Simulation summary

monoclinic In4Al3P6Sb (Cm, #8) by r²SCAN+rVV10 => theoretical energy gap 1.5 eV
orthorhombic Y4GaAs5 (Imm2, #44) by LAK => theoretical energy gap 1.7 eV